Calculated properties

## Sc2TcZn in Fm-3m, No. 225
PBEsol results
phonon-limited resistivity at 300 K along the best direction: 22.52 μΩ cm
ratio of the highest to the lowest resistivity by direction: 1.00
phonon-limited resistivity at 77 K by Ziman's formula: 3.42 μΩ cm
rise of the phonon-limited resistivity with temperature at 300 K: 0.37 % per K
Drude lifetime of the electrons at 300 K: 9.1 fs
plasma energy in PBEsol: 4.89 eV

## InLi3 in Fm-3m, No. 225
r2SCAN results
net moment: 0.00 μB per atom

## AgBiI4O12 in Cc, No. 9
rev-vdW-DF2 results
net moment: 0.00 μB per atom

## Ca5HSb3 in I4/mcm, No. 140
r2SCAN results
least direct gap in r2SCAN, from whose bands the model starts: 1.24 eV